First-principles data

Q: What does DD-PBE0 give for V_O defect in amorphous In-Ga-Zn oxide, In/Ga/Zn = 1/4/1 (mean over sites) (remark: a learned potential made the glass; not checked against measurements; in r2SCAN it would probably ionise first at most sites; a larger cell would probably lower r2SCAN's barrier at most sites)?
A: The Em,min for one vacancy hop, q = 0 is 2.12 eV.

Task: estimate the HSE06 result for an interstitial H2 molecule in amorphous In-Ga-Zn oxide (In:Ga:Zn = 3:1:1) (mean over sites beside voids) (remark: a learned potential made the glass; not checked against measurements).
Answer: minimum activation energy for one-step splitting of H2 into one metal-bonded H and one OH group at charge 0 0.56 eV and lowest single-hop diffusion barrier for H2 (q = 0) 1.07 eV

Q: What does DD-PBE0 give for interstitial H in non-crystalline InGaZnO4 (mean over sites) (remark: a learned potential made the glass; not checked against measurements; only 19 of 64 sites gave a value; in r2SCAN it would probably ionise first at some sites; a larger cell would probably lower r2SCAN's barrier at most sites)?
A: The lowest single-hop barrier from metal-bound H to hydroxyl, charge state -1 is 1.29 eV.

Task: estimate the DD-PBE0 result for V_O defect in amorphous In-Ga-Zn oxide, In/Ga/Zn = 1/3/2 (mean over sites) (remark: a learned potential made the glass; not checked against measurements).
Answer: Em,min for one vacancy hop, q = +2 0.67 eV

Q: What does HSE06 give for interstitial H in amorphous In-Ga-Zn oxide (In:Ga:Zn = 2:2:1) (mean over sites) (remark: a learned potential made the glass; not checked against measurements; in r2SCAN it would probably ionise first at some sites)?
A: The easiest single-hop barrier for hydrogen migration among the metal cations, charge state -1 is 0.66 eV.

Q: What does HSE06 (relaxed in HSE06) give for an O vacancy holding two H in amorphous In-Ga-Zn oxide (In:Ga:Zn = 4:2:3) (mean over sites) (remark: a learned potential made the glass; not checked against measurements; in r2SCAN it would probably ionise first at some sites; a larger cell would probably lower r2SCAN's barrier at most sites)?
A: The lowest energy barrier for two metal-bonded hydrogen atoms to combine into H2 in a single hop (charge state 0) is 1.47 eV.

Task: estimate the r2SCAN result for interstitial H in a non-crystalline In-Ga-Zn mixed oxide (In:Ga:Zn = 1:1:4 by moles of metal) (mean over sites) (remark: a learned potential made the glass; not checked against measurements; in r2SCAN it would probably ionise first at some sites).
Answer: easiest single-hop barrier for hydrogen migration among the metal cations, charge state -1 0.69 eV

Q: What does DD-PBE0 give for an O vacancy holding two H in amorphous Ga-Zn oxide (Ga:Zn = 2:1) (mean over sites) (remark: a learned potential made the glass; not checked against measurements)?
A: The easiest single-hop barrier for hydrogen migration among the metal cations, charge state 0 is 0.87 eV, the lowest energy barrier for two metal-bonded hydrogen atoms to combine into H2 in a single hop (charge state 0) is 1.48 eV and the lowest energy barrier for converting two metal-bonded hydrogen atoms into one metal-bonded hydrogen and a hydroxyl group in a single hop (charge state 0) is 1.87 eV.